Simulation summary

With DFT-HSE06, we obtain for rhombohedral UNa₂KBr₆ (space group R3) a calculated band gap of 3.19 eV. Calculations on triclinic MgSi (space group P-1) with DFT-r2SCAN yield a R at λ = 450 nm of 55 %, a R at λ = 550 nm of 53 %, a R at λ = 633 nm of 48 % and a R at λ = 650 nm of 48 %. With r2SCAN+rVV10, we obtain for triclinic Bi₂Te₇Cl₈ (space group P-1) an electron effective mass for density of states calculations of 2.7 m_0, a NC (300 K) of 1.1e+20 cm⁻³, a gap to the next-higher conduction band of 0.54 eV, a hole mass of 0.89 m_0, a mdh* of 1.1 m_0 and a NV (300 K) of 2.9e+19 cm⁻³. With DFT-r2SCAN, we obtain for tetragonal CuRuNi₂ (space group P4/mmm) a real relative permittivity (n² − k²) at 633 nm of -24 and an ε2 at 633 nm of 32.